Relaxed structures from a DFT study of an In vacancy near the interface of Al2O3 on In-terminated InP(001)

They can include metastable forms and reference structures, such as a clean host or a free molecule. Learned potentials proposed many of the starting structures, and made any amorphous part.

A periodic cell (Al58H2In55O98P48, charge -2, net moment 1 μB), relaxed in r2SCAN:
261
Lattice="11.8136 0 0 0 11.8136 0 0.3338 0.4991 31.6408" pbc="T T T"
In 0.448 0.175 0.046
O 7.891 10.869 0.091
In 9.007 3.119 0.222
In 11.452 6.342 0.218
In 6.075 0.076 0.425
In 2.722 3.435 0.367
In 2.908 9.142 1.02
In 8.895 9.262 0.993
P 4.417 4.937 1.642
P 7.353 1.86 1.725
P 1.437 1.772 1.846
P 10.235 4.733 1.784
P 7.194 7.627 1.841
P 1.29 7.505 1.895
P 10.587 10.869 1.907
P 4.494 10.742 2.045
In 5.792 3.393 3.157
In 8.881 0.389 3.262
In 11.748 3.263 3.275
In 2.966 6.172 3.336
In 8.73 6.209 3.287
In 2.905 0.425 3.416
In 11.805 9.208 3.373
In 5.935 9.147 3.454
P 4.472 1.87 4.788
P 10.239 1.868 4.835
P 1.446 4.705 4.776
P 7.284 4.743 4.793
P 10.271 7.689 4.762
P 7.405 10.735 4.82
P 4.335 7.761 4.866
P 1.479 10.67 4.863
In 11.787 6.221 6.21
In 11.742 0.349 6.265
In 5.9 0.372 6.328
In 2.939 3.279 6.28
In 8.711 3.279 6.337
In 5.853 6.261 6.281
In 8.844 9.198 6.261
In 2.959 9.289 6.406
P 1.466 1.763 7.719
P 4.435 4.745 7.736
P 10.29 4.766 7.702
P 1.433 7.713 7.716
P 7.352 7.767 7.777
P 10.273 10.665 7.789
P 7.231 1.868 7.927
P 4.382 10.827 7.915
In 11.81 3.284 9.127
In 2.918 6.205 9.139
In 8.867 6.25 9.191
In 11.775 9.148 9.208
In 8.798 0.36 9.256
In 5.854 9.242 9.262
In 2.918 0.549 9.531
In 5.66 3.288 9.542
P 1.556 4.646 10.617
P 10.432 1.719 10.666
P 7.471 4.75 10.668
P 4.496 7.586 10.663
P 10.389 7.623 10.704
P 1.455 10.565 10.672
P 7.356 10.68 10.902
In 3.36 2.844 11.333
In 8.896 3.177 12.043
In 3.014 9.109 12.018
P 6.03 0.231 12.097
In 11.913 6.089 12.134
In 11.906 0.248 12.203
In 5.978 6.11 12.191
In 8.931 9.063 12.204
P 4.731 10.646 13.345
P 7.387 1.511 13.439
P 1.697 1.861 13.379
P 4.421 4.46 13.375
P 10.414 4.564 13.623
P 1.602 7.623 13.613
P 7.529 7.533 13.688
P 10.413 10.522 13.657
In 3.113 0.298 14.756
In 5.899 3.104 14.927
In 3.077 5.984 14.924
In 6.055 9.152 14.957
In 11.971 3.106 15.056
In 11.851 8.985 15.118
In 8.945 12.042 15.06
In 9 6 15.17
P 1.532 10.734 16.285
P 4.67 1.431 16.419
P 4.633 7.525 16.36
P 1.607 4.66 16.539
P 7.317 10.729 16.491
P 10.466 1.614 16.595
P 7.423 4.473 16.562
P 10.54 7.397 16.731
In 3.016 9.071 17.409
In 8.86 9.062 17.527
In 3.067 2.895 17.605
In 6.342 6.374 17.896
In 0.377 0.378 18.13
In 8.871 2.935 18.103
O 1.52 7.918 18.329
In 6.061 0.318 18.427
In 0.519 6.114 18.406
O 7.317 8.048 18.567
O 1.534 1.986 18.754
O 7.803 1.357 19.116
O 4.436 3.268 19.131
H 9.607 4.023 19.235
O 2.68 10.109 19.278
O 8.63 10.182 19.348
O 3.364 5.945 19.647
O 4.327 0.628 19.736
Al 1.322 8.955 19.718
O 5.625 10.178 19.789
O 0.703 4.558 19.878
O 6.063 5.781 19.923
Al 7.138 9.24 19.883
Al 4.588 4.777 19.965
O 11.429 9.306 19.973
O 11.542 11.755 20.064
Al 1.119 2.876 20.204
Al 10.106 10.621 20.302
Al 3.978 10.79 20.296
O 11.736 6.914 20.615
Al 4.369 2.186 20.715
Al 7.959 1.377 20.924
O 11.404 2.431 20.971
O 6.243 2.134 21.088
Al 3.073 6.762 21.124
O 2.263 8.287 21.08
O 2.585 2.888 21.208
O 9.524 0.411 21.311
Al 0.434 5.455 21.366
O 7.157 8.184 21.353
Al 6.187 6.67 21.497
Al 10.964 8.301 21.483
O 4.741 3.974 21.559
O 9.57 9.516 21.599
O 8.523 3.02 21.667
Al 11.366 0.764 21.777
O 3.179 10.6 21.968
Al 10.25 3.216 22.103
Al 6.678 3.629 22.093
O 2.098 5.601 22.113
O 4.529 6.868 22.114
O 7.29 11.905 22.099
O 4.261 1.128 22.316
O 10.912 4.846 22.372
O 1.234 0.856 22.524
O 6.899 5.395 22.515
Al 3.05 4.028 22.575
O 9.851 7.347 22.611
Al 2.149 9.213 22.609
Al 8.458 8.529 22.659
O 0.332 9.018 22.668
Al 5.938 1.018 22.777
Al 8.935 11.471 22.984
Al 2.846 12.087 22.979
O 10.83 11.424 23.195
O 10.963 2.243 23.407
O 6.474 2.625 23.537
Al 10.229 5.978 23.624
O 1.59 3.679 23.75
O 2.868 8.06 23.774
O 8.513 9.941 23.842
Al 1.022 1.986 23.942
O 4.13 4.704 23.854
Al 3.794 6.517 23.963
O 7.581 7.663 23.994
Al 11.755 10.185 23.975
O 8.786 1.081 24.115
Al 7.201 5.972 24.214
O 1.776 10.297 24.219
O 8.901 5.143 24.389
O 2.77 1.198 24.518
O 6.113 12.193 24.546
O 11.694 6.309 24.585
Al 7.281 1.692 24.775
Al 1.159 5.051 24.869
O 5.282 6.797 24.861
Al 10.263 1.588 25.061
Al 2.384 8.937 25.243
Al 8.14 8.914 25.277
O 12.044 1.356 25.386
Al 5.006 4.538 25.39
O 6.754 4.719 25.384
O 2.596 5.905 25.381
O 10.972 9.523 25.403
O 6.322 9.522 25.561
O 9.421 7.541 25.731
Al 8.495 4.084 25.845
O 10.192 3.279 25.914
Al 11.345 7.725 25.866
Al 6.027 11.2 26.025
Al 3.651 1.374 26.055
O 4.588 2.934 26.115
Al 5.378 8.121 26.064
O 7.788 2.457 26.22
O 1.015 4.242 26.448
O 1.224 8.276 26.363
O 3.706 8.722 26.361
O 9.7 12.218 26.431
O 4.518 11.776 26.708
O 8.555 9.678 26.881
Al 10.241 10.475 26.892
Al 0.712 0.946 27.001
O 4.497 5.294 27.022
Al 11.367 3.575 27.231
Al 2.599 5.06 27.161
O 11.086 6.525 27.208
Al 9.319 6.617 27.231
O 6.557 7.414 27.231
O 12.035 11.139 27.242
O 2.355 1.426 27.296
O 8.684 4.995 27.376
O 6.889 12.049 27.362
Al 8.412 1.193 27.528
Al 2.568 8.065 27.761
Al 4.82 3.603 27.887
O 11.49 1.976 28.011
O 1.894 6.402 28.116
Al 7.616 8.818 28.247
Al 5.578 6.279 28.283
O 3.074 3.766 28.361
O 10.77 9.417 28.439
O 4.136 7.508 28.53
Al 5.349 12.114 28.522
O 4.864 2.029 28.614
O 6.23 4.545 28.579
Al 12.055 6.125 28.599
O 8.824 7.448 28.645
O 6.033 9.645 28.601
O 8.757 2.587 28.662
Al 7.981 4.153 28.836
O 11.656 4.413 28.811
Al 0.35 10.387 28.813
Al 3.035 1.909 28.941
O 1.948 9.507 28.857
O 9.169 12.032 28.975
O 3.651 11.913 29.312
Al 10.513 1.309 29.383
Al 5.141 8.511 29.588
Al 9.96 8.393 29.7
O 11.426 7.11 29.838
O 8.406 9.499 29.759
O 6.109 7.048 29.914
O 11.696 11.762 29.884
Al 2.983 10.481 29.971
Al 8.013 11.172 29.994
O 6.421 12.003 30
O 1.707 2.153 30.127
Al 0.547 3.5 30.198
O 8.311 4.753 30.461
O 10.88 2.504 30.739
O 4.127 9.349 30.719
H 4.193 3.117 30.945
O 1.224 4.775 31.205
O 2.055 10.857 31.407
O 10.318 8.483 31.454
In 6.926 6.146 31.628

A periodic cell (Al58H2In55O98P48, charge -1), relaxed in r2SCAN:
261
Lattice="11.8136 0 0 0 11.8136 0 0.3338 0.4991 31.6408" pbc="T T T"
In 6.426 5.71 0.022
In 0.482 0.134 0.088
O 7.84 10.825 0.126
In 8.955 3.048 0.169
In 11.459 6.293 0.19
In 2.726 3.304 0.269
In 6.018 0.029 0.441
In 8.883 9.215 0.938
In 2.898 9.083 1.012
P 4.476 4.764 1.578
P 7.36 1.78 1.718
P 10.232 4.651 1.731
P 7.261 7.483 1.799
P 1.483 1.714 1.854
P 1.302 7.423 1.872
P 10.598 10.782 1.878
P 4.487 10.65 2.072
In 8.906 0.303 3.233
In 11.752 3.19 3.237
In 5.838 3.273 3.19
In 3.007 6.081 3.256
In 8.781 6.088 3.309
In 2.885 0.32 3.45
In 5.917 8.996 3.407
In 11.798 9.118 3.365
P 1.478 4.627 4.713
P 7.448 10.571 4.721
P 4.478 1.764 4.781
P 10.278 1.775 4.801
P 7.304 4.648 4.806
P 4.349 7.605 4.823
P 10.281 7.602 4.767
P 1.432 10.581 4.885
In 5.928 0.198 6.235
In 11.809 6.124 6.203
In 11.687 0.252 6.332
In 2.928 3.178 6.252
In 8.791 3.187 6.314
In 5.866 6.159 6.308
In 2.932 9.121 6.337
In 8.854 9.108 6.293
P 1.441 1.708 7.722
P 4.393 4.648 7.722
P 10.312 4.684 7.713
P 1.405 7.627 7.723
P 7.311 1.693 7.785
P 7.35 7.672 7.779
P 4.437 10.593 7.76
P 10.175 10.614 7.885
In 2.872 6.093 9.149
In 11.753 3.163 9.195
In 8.854 6.164 9.217
In 11.781 9.129 9.235
In 3.015 0.359 9.252
In 5.794 3.151 9.283
In 5.83 9.09 9.315
In 8.617 0.274 9.467
P 7.437 4.619 10.645
P 4.425 7.439 10.629
P 1.539 10.567 10.641
P 10.337 1.669 10.736
P 1.395 4.683 10.651
P 10.296 7.668 10.712
P 4.557 1.595 10.804
P 6.855 10.529 11.229
In 3.017 3.197 11.967
In 3.12 9.092 12.029
In 8.886 3.184 12.228
In 5.991 6.07 12.154
In 11.854 6.214 12.187
In 8.778 9.072 12.245
In 11.858 11.972 12.167
P 5.073 10.583 12.914
P 7.367 1.616 13.429
P 1.573 1.74 13.507
P 4.479 4.594 13.576
P 1.608 7.697 13.605
P 10.485 4.618 13.655
P 7.545 7.419 13.713
P 10.332 10.535 13.652
In 3.366 0.309 14.608
In 6.078 9.167 14.83
In 8.889 0.39 15.002
In 6.088 3.135 14.965
In 3.058 6.116 15.009
In 11.853 9.071 15.108
In 11.931 3.124 15.162
In 9.059 5.999 15.238
P 1.628 10.809 16.177
P 4.741 1.462 16.391
P 4.66 7.63 16.364
P 7.322 10.747 16.419
P 10.467 1.598 16.646
P 1.632 4.68 16.56
P 7.467 4.535 16.652
P 10.577 7.468 16.741
In 3.013 9.142 17.399
In 8.851 9.112 17.5
In 3.093 2.885 17.591
In 6.353 6.435 17.904
In 0.437 0.383 18.108
In 8.896 2.95 18.15
O 1.542 7.958 18.324
In 6.088 0.296 18.404
In 0.542 6.15 18.418
O 7.34 8.088 18.578
O 1.555 2.008 18.755
O 7.796 1.372 19.124
O 4.449 3.291 19.118
H 9.648 4.001 19.303
O 2.66 10.171 19.273
O 8.623 10.228 19.336
O 3.346 5.961 19.644
O 4.347 0.657 19.727
Al 1.326 8.992 19.713
O 5.624 10.2 19.789
O 0.694 4.576 19.884
O 6.048 5.827 19.925
Al 7.145 9.272 19.887
Al 4.586 4.805 19.952
O 11.428 9.327 19.967
O 11.55 11.773 20.042
Al 1.125 2.898 20.203
Al 10.104 10.641 20.283
Al 3.977 10.828 20.291
O 11.744 6.937 20.615
Al 4.382 2.211 20.705
Al 7.958 1.4 20.927
O 11.42 2.446 20.998
O 6.247 2.16 21.103
Al 3.065 6.786 21.117
O 2.272 8.322 21.071
O 2.591 2.909 21.203
O 9.531 0.434 21.305
Al 0.427 5.474 21.368
O 7.15 8.216 21.362
O 4.743 4.004 21.55
Al 6.18 6.699 21.5
Al 10.962 8.324 21.475
O 9.567 9.537 21.586
Al 11.381 0.76 21.739
O 8.525 3.039 21.682
O 3.173 10.637 21.967
Al 10.252 3.233 22.116
Al 6.681 3.659 22.097
O 2.093 5.627 22.116
O 4.519 6.89 22.115
O 7.299 11.941 22.119
O 4.264 1.162 22.32
O 10.902 4.872 22.375
O 1.226 0.886 22.53
O 6.899 5.427 22.524
Al 3.05 4.05 22.565
O 9.848 7.373 22.614
Al 2.15 9.242 22.603
Al 8.457 8.557 22.656
O 0.331 9.042 22.66
Al 5.941 1.056 22.783
Al 8.946 11.505 22.985
Al 2.845 12.126 22.974
O 10.839 11.456 23.184
O 10.949 2.313 23.462
O 6.477 2.663 23.55
Al 10.216 5.998 23.623
O 1.589 3.702 23.748
O 2.864 8.085 23.77
O 8.525 9.971 23.84
Al 0.992 2.02 23.939
O 4.126 4.725 23.851
Al 3.791 6.541 23.944
O 7.582 7.696 24.005
Al 11.753 10.209 23.963
O 8.795 1.095 24.144
Al 7.191 6.005 24.224
O 1.767 10.315 24.225
O 8.894 5.182 24.433
O 2.762 1.212 24.528
O 6.113 0.42 24.566
O 11.679 6.337 24.588
Al 7.29 1.725 24.779
O 5.281 6.83 24.845
Al 1.147 5.077 24.853
Al 10.248 1.639 25.097
Al 2.373 8.951 25.237
Al 8.144 8.952 25.272
O 12.033 1.404 25.407
Al 4.995 4.55 25.38
O 6.738 4.757 25.405
O 2.581 5.932 25.369
O 10.966 9.559 25.4
O 6.328 9.562 25.57
O 9.411 7.587 25.753
Al 8.465 4.127 25.894
Al 11.329 7.751 25.863
O 10.163 3.316 25.985
Al 5.38 8.155 26.035
Al 6.047 11.241 26.043
Al 3.654 1.388 26.052
O 4.571 2.959 26.125
O 7.775 2.49 26.231
O 1.007 4.266 26.444
O 1.213 8.302 26.37
O 3.701 8.732 26.358
O 9.695 0.465 26.495
O 4.532 11.806 26.731
O 8.554 9.724 26.883
Al 10.236 10.514 26.875
Al 0.721 0.965 26.997
O 4.468 5.321 27.005
Al 2.586 5.079 27.135
Al 11.38 3.587 27.245
O 11.065 6.532 27.202
Al 9.299 6.645 27.237
O 6.525 7.455 27.244
O 12.036 11.163 27.241
O 2.36 1.436 27.304
O 8.611 5.05 27.436
O 6.899 12.08 27.404
Al 8.384 1.287 27.59
Al 2.568 8.078 27.746
Al 4.783 3.636 27.888
O 11.51 1.988 28.046
O 1.895 6.417 28.103
Al 7.626 8.867 28.245
Al 5.521 6.325 28.267
O 3.044 3.79 28.369
O 10.78 9.423 28.422
Al 5.352 12.152 28.528
O 4.856 2.064 28.62
O 6.127 4.624 28.642
Al 12.057 6.136 28.57
O 4.121 7.538 28.552
O 6.051 9.685 28.623
O 8.529 2.683 28.749
O 8.81 7.478 28.656
O 11.649 4.429 28.824
Al 0.381 10.36 28.778
Al 3.035 1.92 28.942
Al 7.856 4.261 28.91
O 1.974 9.515 28.855
O 9.179 12.135 29.053
O 3.653 11.938 29.332
Al 10.636 1.222 29.422
Al 5.143 8.553 29.578
Al 9.974 8.405 29.682
O 11.448 7.116 29.821
O 8.443 9.552 29.753
O 6.093 7.09 29.935
O 11.767 11.707 29.902
Al 2.994 10.497 29.976
Al 8.009 11.215 30.007
O 6.408 12.028 30.022
O 1.711 2.155 30.149
Al 0.539 3.495 30.189
O 8.095 4.835 30.62
O 10.879 2.486 30.73
O 4.143 9.37 30.727
H 4.244 2.981 30.911
O 1.244 4.74 31.217
O 10.315 8.433 31.441
O 2.078 10.834 31.431

A periodic cell (Al58H2In55O98P48, charge -1), relaxed in r2SCAN:
261
Lattice="11.8136 0 0 0 11.8136 0 0.3338 0.4991 31.6408" pbc="T T T"
In 6.439 5.702 0.007
In 0.501 0.123 0.08
In 8.971 3.029 0.148
O 7.873 10.82 0.118
In 2.749 3.284 0.237
In 11.483 6.269 0.172
In 6.046 11.818 0.446
In 8.902 9.202 0.922
In 2.919 9.053 1.002
P 4.515 4.723 1.561
P 7.414 1.739 1.715
P 10.279 4.61 1.713
P 1.539 1.684 1.838
P 7.302 7.451 1.788
P 1.345 7.372 1.856
P 10.636 10.744 1.867
P 4.538 10.587 2.067
In 8.961 0.259 3.236
In 5.901 3.243 3.159
In 11.813 3.156 3.22
In 3.051 6.025 3.242
In 8.833 6.049 3.279
In 11.839 9.069 3.334
In 2.952 0.279 3.415
In 5.958 8.93 3.41
P 4.552 1.722 4.741
P 1.55 4.565 4.725
P 10.354 7.528 4.74
P 7.504 10.5 4.713
P 10.368 1.723 4.788
P 7.376 4.597 4.779
P 4.422 7.498 4.832
P 1.521 10.509 4.829
In 5.997 0.164 6.189
In 3.037 3.12 6.244
In 11.872 6.064 6.206
In 11.817 0.19 6.276
In 8.888 3.16 6.275
In 5.94 6.046 6.327
In 2.974 9.019 6.288
In 8.903 8.998 6.259
P 1.576 1.635 7.706
P 7.424 1.64 7.713
P 10.398 4.622 7.73
P 1.503 7.528 7.735
P 4.507 10.498 7.675
P 10.321 10.505 7.747
P 4.493 4.528 7.806
P 7.442 7.532 7.783
In 11.903 3.123 9.176
In 2.992 6.044 9.213
In 5.909 9.013 9.21
In 11.808 9.007 9.194
In 3.009 11.918 9.182
In 8.868 0.206 9.253
In 6.023 3.072 9.306
In 8.897 6.003 9.305
P 10.46 1.63 10.604
P 1.494 10.481 10.635
P 1.543 4.588 10.702
P 4.521 7.461 10.678
P 10.331 7.591 10.713
P 4.575 1.437 10.759
P 7.534 4.439 10.835
P 7.205 10.627 10.757
In 2.994 8.986 12.031
P 5.947 12.001 12.073
In 3.073 3.127 12.193
In 6.03 6.005 12.206
In 11.856 6.106 12.203
In 8.878 9.13 12.213
In 11.829 11.953 12.156
In 8.951 2.754 12.397
P 4.57 10.635 13.233
P 1.457 1.754 13.573
P 10.366 4.622 13.633
P 1.546 7.636 13.637
P 4.623 4.48 13.695
P 7.477 7.566 13.656
P 10.202 10.702 13.679
In 3.064 0.264 14.827
In 8.542 0.97 14.755
In 6.053 9.288 14.913
In 3.091 6.086 15.023
In 6.231 2.851 15.121
In 11.703 9.096 15.055
In 11.838 3.244 15.194
In 8.949 6.057 15.207
P 1.405 10.765 16.287
P 7.347 10.964 16.316
P 4.628 7.685 16.357
P 4.559 1.425 16.479
P 10.324 1.708 16.585
P 1.589 4.747 16.581
P 7.379 4.615 16.676
P 10.47 7.518 16.721
In 2.943 9.152 17.395
In 8.793 9.255 17.439
In 3.014 2.947 17.634
In 6.333 6.523 17.927
In 0.263 0.494 18.082
In 8.838 3.057 18.164
O 1.49 7.978 18.348
In 6.035 0.353 18.407
In 0.441 6.205 18.422
O 7.286 8.221 18.53
O 1.454 2.053 18.759
O 7.745 1.442 19.131
O 4.412 3.336 19.133
O 2.67 10.169 19.277
O 8.603 10.304 19.317
H 9.611 4.053 19.352
O 3.34 6.011 19.651
Al 1.307 9.034 19.723
O 4.295 0.704 19.761
O 5.616 10.279 19.799
O 0.657 4.623 19.885
O 6.034 5.88 19.941
Al 7.131 9.344 19.889
Al 4.574 4.851 19.956
O 11.418 9.383 19.995
O 11.489 11.833 20.034
Al 1.073 2.944 20.213
Al 10.075 10.684 20.283
Al 3.954 10.868 20.297
O 11.679 6.97 20.611
Al 4.34 2.257 20.715
Al 7.92 1.443 20.931
O 11.375 2.491 21.014
O 6.208 2.2 21.125
Al 3.04 6.821 21.125
O 2.23 8.347 21.087
O 2.55 2.95 21.203
O 9.491 0.477 21.323
Al 0.39 5.518 21.37
O 7.124 8.262 21.355
Al 6.154 6.746 21.514
Al 10.932 8.366 21.479
O 4.711 4.05 21.558
O 9.524 9.572 21.572
Al 11.339 0.804 21.746
O 8.485 3.08 21.704
O 3.144 10.667 21.975
Al 10.213 3.276 22.132
Al 6.65 3.7 22.112
O 2.059 5.663 22.119
O 4.491 6.928 22.131
O 7.261 11.98 22.129
O 4.224 1.215 22.342
O 10.873 4.912 22.388
O 1.193 0.919 22.531
O 6.868 5.468 22.539
Al 3.019 4.088 22.561
O 9.824 7.418 22.627
Al 2.121 9.27 22.614
Al 8.428 8.594 22.655
O 0.3 9.072 22.672
Al 5.904 1.101 22.785
Al 8.91 11.544 22.989
Al 2.813 12.158 22.973
O 10.807 11.488 23.192
O 10.919 2.345 23.47
O 6.439 2.705 23.57
Al 10.189 6.041 23.634
O 1.567 3.73 23.752
O 2.841 8.113 23.781
O 8.504 10.005 23.844
Al 0.966 2.051 23.94
O 4.1 4.752 23.858
Al 3.778 6.572 23.956
O 7.567 7.729 24.008
Al 11.726 10.241 23.967
O 8.763 1.128 24.154
Al 7.157 6.043 24.238
O 1.739 10.341 24.236
O 8.872 5.215 24.443
O 2.731 1.224 24.538
O 6.083 0.453 24.573
O 11.664 6.368 24.591
Al 7.258 1.758 24.788
O 5.275 6.866 24.843
Al 1.129 5.107 24.854
Al 10.227 1.658 25.095
Al 2.355 8.983 25.245
Al 8.136 8.976 25.274
O 12.013 1.429 25.409
Al 4.984 4.53 25.368
O 6.719 4.777 25.41
O 2.563 5.958 25.378
O 10.949 9.579 25.405
O 6.323 9.585 25.578
O 9.401 7.604 25.754
Al 8.448 4.146 25.892
Al 11.319 7.773 25.866
Al 3.644 1.383 26.047
O 10.144 3.331 25.99
Al 5.372 8.18 26.041
Al 6.038 11.262 26.04
O 4.565 2.949 26.121
O 7.755 2.512 26.244
O 0.995 4.282 26.442
O 1.201 8.323 26.381
O 3.69 8.754 26.36
O 9.684 0.479 26.492
O 4.524 11.807 26.739
O 8.551 9.736 26.891
Al 10.227 10.53 26.878
Al 0.717 0.974 26.988
O 4.464 5.315 26.992
Al 2.582 5.085 27.128
Al 11.372 3.591 27.24
O 11.058 6.539 27.196
Al 9.293 6.651 27.231
O 6.526 7.464 27.238
O 12.027 11.174 27.239
O 2.356 1.433 27.306
O 8.601 5.059 27.438
O 6.895 12.09 27.406
Al 8.38 1.298 27.588
Al 2.567 8.082 27.74
Al 4.78 3.635 27.882
O 11.512 1.994 28.046
O 1.897 6.421 28.101
Al 5.523 6.322 28.249
Al 7.632 8.868 28.247
O 3.039 3.789 28.362
O 10.784 9.423 28.419
O 4.126 7.537 28.535
Al 5.356 12.155 28.532
O 4.857 2.065 28.619
O 6.124 4.623 28.636
Al 12.057 6.135 28.553
O 6.06 9.686 28.63
O 8.813 7.478 28.656
O 8.531 2.683 28.758
O 11.647 4.43 28.822
Al 0.386 10.358 28.767
Al 3.039 1.916 28.936
Al 7.854 4.261 28.906
O 1.978 9.518 28.852
O 9.188 12.131 29.043
O 3.66 11.938 29.34
Al 10.646 1.214 29.416
Al 5.149 8.545 29.567
Al 9.986 8.397 29.678
O 11.46 7.113 29.811
O 8.454 9.547 29.758
O 6.095 7.082 29.927
O 11.779 11.701 29.9
Al 3.001 10.493 29.975
Al 8.023 11.211 30
O 6.42 12.026 30.025
O 1.721 2.148 30.146
Al 0.549 3.488 30.175
O 8.103 4.827 30.618
O 10.895 2.475 30.724
O 4.149 9.359 30.716
H 4.267 2.978 30.873
O 1.265 4.726 31.207
O 10.333 8.412 31.437
O 2.096 10.819 31.44
